Calculated properties

compound  space group  functional  result
monoclinic Fe$_{2}$Ba$_{2}$CuN$_{3}$  C2/c  MACE-MPA-0 (machine-learned potential)  shear modulus (Hill average) 25.21 GPa; Young's modulus (Hill average) 66.57 GPa; Poisson's ratio (Hill average) 0.320; longitudinal speed of sound in a polycrystal 3.996 km/s; transverse speed of sound in a polycrystal 2.056 km/s; elastic Debye temperature 266.0 K
trigonal SrK$_{2}$O$_{2}$  P$\bar{3}$m1  DFT-PBEsol  shear modulus (Hill average) 6.80 GPa; Young's modulus (Hill average) 16.54 GPa; elastic constant C11 61.81 GPa; elastic constant C12 14.32 GPa; elastic constant C13 2.54 GPa